formula	symmetry	case	theory	remark	result	expt.
TiSi6C7	R3m	uniaxial strain ε = +1.5% along [0001]	rSCAN	-	hole conductivity effective mass (directional harmonic mean) 0.766 m₀	-
AlGaO3	R-3	+3% biaxial strain in the (0001) plane	GLLB-SC	doubtful	hole conductivity effective mass (directional harmonic mean) 1.044 m₀	-
marshite (CuI)	-	-	r2SCAN	-	hole conductivity effective mass (directional harmonic mean) 0.481 m₀	hole mass = 1.4 m_e (γ)
BaBiO2Cl	Cmcm	biaxially strained by +2% in the (001) plane	r²SCAN+D4	-	hole conductivity effective mass (directional harmonic mean) 2.954 m₀; E(ε) − E(0) 4.527 meV/atom; mean in-plane stress σ_∥ (positive = tensile) 1.585 GPa	-
ScAl3O6	Cm	biaxially strained by +1.2% in the (100) plane	vdW-DF-cx	-	hole conductivity effective mass (directional harmonic mean) 3.616 m₀	-
GaAlP2	P3m1	uniaxial strain ε = -0.5% along [0001]	GLLB-SC	-	hole conductivity effective mass (directional harmonic mean) 0.377 m₀	-
In3AlO6	R3	-	PBE	-	hole conductivity effective mass (directional harmonic mean) 2.424 m₀	-
GaScIn2N4	Cm	-	LAK	-	hole conductivity effective mass (directional harmonic mean) 0.552 m₀	-
LiZn2InSe4	I-42m	P = 0.5 GPa	PBE	-	hole conductivity effective mass (directional harmonic mean) 0.330 m₀	-
In2GaAlO6	R3	-	PBEsol	-	hole conductivity effective mass (directional harmonic mean) 1.669 m₀	-
SnZnO2	P4mm	P = 4.5 GPa	GLLB-SC	doubtful	hole conductivity effective mass (directional harmonic mean) 0.630 m₀	-
Mo3WS8	Pmm2	biaxially strained by -0.8% in the (010) plane	GFN1-xTB (tight binding)	doubtful: it relaxed to a cell whose proportions differ from the given one's by over 8%	hole conductivity effective mass (directional harmonic mean) 0.998 m₀; E(ε) − E(0) 1.413 meV/atom; mean in-plane stress σ_∥ (positive = tensile) -1.636 GPa	-
CdZnSSe	Pmm2	-0.8% biaxial strain in the (001) plane	GLLB-SC	-	hole conductivity effective mass (directional harmonic mean) 0.324 m₀	-
Cd2B2O5	P-1	(010) plane strained biaxially by +1.5%, remaining dimensions unchanged	PBE	doubtful	hole conductivity effective mass (directional harmonic mean) 3.658 m₀	-
GeSi2N4	Pm	biaxially strained by +1.5% in the (100) plane	GFN1-xTB (tight binding)	-	hole conductivity effective mass (directional harmonic mean) 1.904 m₀; E(ε) − E(0) 4.771 meV/atom; mean in-plane stress σ_∥ (positive = tensile) 4.293 GPa	-
Cs3YBr6	Fm-3m	P = 6 GPa	rSCAN	doubtful	hole conductivity effective mass (directional harmonic mean) 0.892 m₀	-
Pb2BiTaO6	Amm2	-	PBEsol	-	hole conductivity effective mass (directional harmonic mean) 0.586 m₀	-
Ge2HfSnO6	I4mm	P = 6 GPa	PBEsol	-	hole conductivity effective mass (directional harmonic mean) 0.928 m₀	-
Al3GaO6	R3	-	LDA	-	hole conductivity effective mass (directional harmonic mean) 1.717 m₀	-
Sc2InAlN4	R-3m	biaxially strained by +1.2% in the (0001) plane	PBEsol	-	hole conductivity effective mass (directional harmonic mean) 0.643 m₀; E(ε) − E(0) 4.473 meV/atom; mean in-plane stress σ_∥ (positive = tensile) 5.628 GPa	-
PbGeSiO6	P2	-	r2SCAN	-	hole conductivity effective mass (directional harmonic mean) 2.929 m₀	-
CaMnSSe	Cm	-	PBEsol	-	hole conductivity effective mass (directional harmonic mean) 0.496 m₀; largest atomic spin magnetic moment 4.142 μB	-
Cd2ZnS3	I-4m2	+1% uniaxial strain along [100]	PBEsol	-	hole conductivity effective mass (directional harmonic mean) 0.312 m₀; E(ε) − E(0) 0.366 meV/atom; tension-positive uniaxial stress 0.600 GPa	-
Rb2MnTe2	Ibam	applied [001]–[100] shear of +4.5%	PBEsol	-	hole conductivity effective mass (directional harmonic mean) 0.720 m₀; largest atomic spin magnetic moment 4.068 μB; E(ε) − E(0) 2.104 meV/atom; τ 0.391 GPa	-